Formula	Case	Theory	Remark	NQCC C_Q for ¹⁷O [MHz]	EFG asymmetry parameter η
a-InGaZnO4 (low density, 5.53 g/cc)	O atom (neighbours Zn at 1.95 Å (which has 5 O), Zn at 1.99 Å (4 O), Zn at 2.15 Å (4 O), In at 2.15 Å (6 O); 3.72 Å from the defect) at an O vacancy holding one H (charge -1; as H on metal; the missing O was bonded to 1 In, 1 Ga and 2 Zn; nearest metals Ga at 1.9 Å, Zn at 2.0 Å, In at 2.2 Å, Zn at 2.7 Å and Ga at 3.5 Å)	r2SCAN meta-GGA	such values missed their lab check; a learned potential made the glass; it may ionize in a larger cell; metals trap two of the electrons, and in HSE06 such forms are almost never as stable as charge +1; the sign means little, as η is near 1	1.78	0.82